With vdW-DF2, we obtain for a neutral F interstitial in BiSF [Pnma] (24-atom cell) a net spin magnetisation per cell of 1 Bohr magnetons and a maximum spin magnetic moment on a single atom of 0.536 Bohr magnetons.
Calculations on La₂Zn₂CdGa₂ [C2/m] with r²SCAN yield a formation energy per atom of -0.52 eV per atom.